DFT results

At the B3LYP-D4/C-PCM level, the second transition state in the aqueous cleavage of the Si-O bond of Si(CH2NH2)(OH)2-OSiH3 (a cluster model of a low-k film or a silane's monolayer) by HF with H3O⁺ (3 further explicit waters, etchant at 1 mol/L, its parts already together, associative path; at this point: H transfer) shows a Si–O_LG distance (LG: leaving group) of 1.866 Å and an unsigned wavenumber of the imaginary mode of 548 cm-1.
According to B3LYP-D4/C-PCM, the second transition state in the aqueous cleavage of the Si-O bond of Si(OH)F2-OH by water (3 further explicit waters, in pure water, associative path; at this point: Si-O breaks and 2 H transfers) has a Si–O_LG distance (LG: leaving group) of 1.804 Å and an unsigned wavenumber of the imaginary mode of 206 cm-1.